Simulation summary

InGeAsS (P3m1); r2SCAN+rVV10; In 5s orbital occupancy per atom 1.0; In 5s-band center vs. VBM (occupied states) -6.56 eV; In 5p orbital occupancy per atom 1.6; Ge 4s orbital occupancy per atom 1.3; Ge 4s-band center vs. VBM (occupied states) -9.12 eV; Ge 4p orbital occupancy per atom 2.6